Computed values

Crystal; Space group; Functional; Atomic volume [Å^3/atom]
KYSeTe; #160; rev-vdW-DF2; 31.6
Hf2N; Pnnm; OFR2; 15.0